DFT results

Formula	Case	Method	Remark	Hf–O distance for the scissile bond (attacked to departing atom) [angstrom]	Distance of the molecule's bromine atom from the attacked hafnium atom [angstrom]	Distance between the Br of the molecule and the transferred H [angstrom]	Distance between the leaving O and the transferred H [angstrom]
amorphous-phase HfO2	reaction Hf-O + HBr → Hf-Br + H-O of one molecule with one Hf-O bond, at one 2.08 Å bond picked for a low product, with the attacked Hf bonded to 6 O, and the leaving O to 3 Hf at angles of 111° and 139° to the bond, in the product	r2SCAN+rVV10	a learned potential made the glass; other bonds change too; the molecule falls apart with no barrier	3.53	2.79	3.35	0.98